| Compound | System | Functional | Remark | Energy required to remove the adatom from the surface to vacuum as a free atom [eV] |
|---|---|---|---|---|
| single Fe adatom on α-cristobalite SiO2(101) with 2.4 OSiMe3 and 2.4 OH per nm² | non-reacted adsorption configuration | HSE06+D3(BJ)//r2SCAN+rVV10 | the same calculation in r2SCAN+rVV10 missed its lab check; may include a change of the surface itself; an atom lies within the surface | 0.54 |
| a single Sb adatom on Al(111) | unreacted with the surface | DFT-PBEsol | the same calculation in r2SCAN+rVV10 missed its lab check | 3.56 |
| a single Nb adatom on TiN(111), with a full layer of F in the places of the next N | including any reaction with the surface | r2SCAN+rVV10 | this method missed its lab check; it reacts with the surface, and a lower structure may well be missing; an idealized termination | 2.60 |
| a single Ag adatom on bare rutile TiO2(110) | unreacted with the surface | DFT-PBEsol | the same calculation in r2SCAN+rVV10 missed its lab check; depends on the slab's thickness | 0.94 |
| single magnesium adatom on the clean (100) surface of germanium with a p(2×2) buckled-dimer reconstruction | non-reacted adsorption configuration | r2SCAN+rVV10 | this method missed its lab check | 1.93 |
| single W adatom on bare C54-TiSi2(001) | non-reacted adsorption configuration | DFT-PBEsol | the same calculation in r2SCAN+rVV10 missed its lab check; rests on an intact structure that is metastable against reacting with the surface; the thin slab distorts; the surface is metastable, as it has a lower form | 6.02 |
| single Nb atom adsorbed on the bare (-111) surface of monoclinic HfO2 | non-reacted adsorption configuration | rev-vdW-DF2 | the same calculation in r2SCAN+rVV10 missed its lab check; rests on an intact structure that is metastable against reacting with the surface; the program warned about an electronic state | 2.94 |
| a single Mg adatom on bare tetragonal W2N(001), of the β-Mo2N type | unreacted with the surface | RPBE | the same calculation in r2SCAN+rVV10 missed its lab check; the surface is metastable, as it has a lower form | 1.43 |